First-principles data

amorphous In-Ga-Zn oxide (In:Ga:Zn = 1:4:1), O atom (bonded to 2 Ga and 1 Zn; to 1 In and 2 Ga without the defect; 1.70 Å from the defect) at interstitial H (charge -1; as a hydroxyl; nearest metals Ga at 2.4 Å, In at 2.4 Å, Ga at 2.5 Å, Zn at 2.6 Å and Ga at 2.7 Å) by r2SCAN meta-GGA (remark: such values missed their lab check; a learned potential made the glass; metals trap two of the electrons, and in HSE06 such forms are almost never as stable as charge +1) -> ¹⁷O C_Q 3.41 MHz, η_Q 0.71
amorphous In-Zn oxide (In:Zn = 2:1), O atom (bonded to 3 In and 1 Zn; 3.90 Å from the defect) at an O vacancy holding one H (charge +1; as H on metal; the missing O was bonded to 4 In; nearest metals In at 2.1 Å, In at 2.2 Å, In at 2.4 Å, In at 2.8 Å and Zn at 3.7 Å) by LAK on r²SCAN geometries (remark: such values missed their lab check; a learned potential made the glass; the structure isn't a minimum in HSE06; the sign means little, as η is near 1) -> ¹⁷O C_Q -3.09 MHz
amorphous gallium-zinc oxide (2:1 Ga:Zn), O atom (bonded to 2 Ga and 2 Zn; 2.76 Å from the defect) at an O vacancy (charge 0; the missing O was bonded to 2 Ga and 1 Zn; nearest metals Ga at 1.4 Å, Ga at 1.6 Å, Zn at 2.4 Å, Ga at 3.1 Å and Ga at 3.3 Å) by r2SCAN meta-GGA (remark: such values missed their lab check; a learned potential made the glass) -> ¹⁷O C_Q 2.42 MHz, η_Q 0.78
amorphous phase of In-Ga-Zn-O with 2:1:3 cation stoichiometry, O atom (bonded to 4 In and 1 Zn; 3.00 Å from the defect) at an O vacancy with one H 2.2 Å away (charge -1; as H on metal; the missing O was bonded to 1 Ga and 2 Zn; the metals nearest to the vacant site are In at 1.6 Å, In at 1.8 Å, Ga at 2.5 Å, Zn at 2.6 Å and Zn at 3.2 Å) by r2SCAN meta-GGA (remark: such values missed their lab check; a learned potential made the glass; the structure isn't a minimum in HSE06; metals trap two of the electrons, and in HSE06 such forms are almost never as stable as charge +1; includes a lasting rearrangement of the glass) -> ¹⁷O C_Q -1.05 MHz, η_Q 0.72